Simulation summary

[transition-state theory on r²SCAN+rVV10 (no better than guessing on published processes)] bare Ru(0001) versus hydroxylated monoclinic ZrO2(-111), with 4.5 bridging OH per nm², initial uptake of bis(ethylcyclopentadienyl)ruthenium after the inhibitor bis(dimethylamino)dimethylsilane (100 Pa; a full layer wherever it stays), precursor at 10 Pa (remark: this method missed its lab check on sticking probabilities; first steps on ideal surfaces, not a film's selectivity; this approach missed its lab check on selectivity; uptake on Ru(0001) is rough; uptake on ZrO2 may be too low): base-10 logarithm of the uptake rate on Ru(0001) relative to ZrO2 at 150 °C = 62.5, base-10 logarithm of the uptake rate on Ru(0001) relative to ZrO2 at 250 °C = 50.6